Compound, Case, Theory, Remark, Binding energy E_b of the hafnium 4f7/2 level with respect to the vacuum level of the surface without adsorbates (calibrated to one measured line) [eV]
bare monoclinic HfO2(001), "surface Hf atom (bonded to 6 O; 0.8 Å below the adsorbate-free surface's top heavy atom) beside intact adsorbed H2O2, coverage 0.95 per nm²", HSE06 ΔSCF on r2SCAN+rVV10 geometries, "its lab check passed, but had no case like this; the surface is metastable, as it has a lower form; its calibration, in a metal, may not carry over; at best metastable, as a reacted form is lower; a bond of the surface opens; less sure for a transition metal in a compound", 22.02